Within WC, Ir<sub>2</sub>Pd (I4/mmm, #139) (under -0.8% of biaxial strain in the (001) plane) (remark: doubtful: the average over energy may be far from the value at the Fermi level itself, and can even change the other way) is found to have a density of states within about 0.4 eV of the Fermi level of 1.166 states/eV per atom.
H substituting for O (site 2 of 5) in W3ReO12 (P4/mmm) (1 in 24) was studied in r2SCAN, where its density of states within about 0.4 eV of the Fermi level equals 0.151 states/eV per atom.
Within PBE, In substituting for Sn (site 1 of 2) in Sn2Si4CGe5 (P1) (1 in 4) is found to have a density of states within about 0.4 eV of the Fermi level of 0.153 states/eV per atom.
Te substituting for S (site 2 of 3) in NbMoS3Se (P3m1) (1 in 12) was studied in LDA (remark: doubtful), where its density of states within about 0.4 eV of the Fermi level equals 0.412 states/eV per atom.
Nb3Ga2 (P4/mbm) was studied in PBE, where its density of states within about 0.4 eV of the Fermi level equals 0.430 states/eV per atom.
Within PBE, boron substituting for silicon in Si<sub>4</sub>Ge<sub>3</sub>C (P-43m, #215) (1 in 16) (remark: doubtful) is found to have a density of states within about 0.4 eV of the Fermi level of 0.169 states/eV per atom.
Within SCAN, LiSb (P4/mmm, #123) (remark: doubtful) is found to have a density of states within about 0.4 eV of the Fermi level of 0.332 states/eV per atom.
Within LDA, arsenic substituting for sulfur (site 2 of 8) in TiSn<sub>2</sub>NbS<sub>8</sub> (P3m1, #156) (12.5% As) is found to have a density of states within about 0.4 eV of the Fermi level of 0.348 states/eV per atom.
A neutral vacant lithium site (next to 3 Fe, 4 Li, 1 Mo and 5 P) in Li<sub>4</sub>MoFe<sub>3</sub>P<sub>4</sub> (Amm2, #38) (24-atom cell) was studied in PBE, where its density of states within about 0.4 eV of the Fermi level equals 0.535 states/eV per atom, its spin polarisation near the Fermi level equals -34.79 %, its net spin moment of the cell equals 6.357 μB and its largest spin moment on one atom equals 1.477 μB.
TiNi3-type ThPd<sub>3</sub> (P6<sub>3</sub>/mmc, #194) was studied in optB88-vdW, where its density of states within about 0.4 eV of the Fermi level equals 0.229 states/eV per atom.
Antimony substituting for sulfur (site 1 of 4) in TaMoS<sub>4</sub> (P-3m1, #164) (1 in 24) was studied in rev-vdW-DF2 (remark: doubtful: the average over energy may be far from the value at the Fermi level itself, and can even change the other way), where its density of states within about 0.4 eV of the Fermi level equals 0.301 states/eV per atom.
Within r2SCAN+D3(BJ), ordered Ta<sub>0.5</sub>Nb<sub>0.5</sub>WSe<sub>1.5</sub>S<sub>2.5</sub> (Pm, #6) is found to have a density of states within about 0.4 eV of the Fermi level of 0.325 states/eV per atom and an energy of mixing from TaNbW2Se8 and TaNbW2S8 in the Pmm2 structure of -3.214 meV/atom.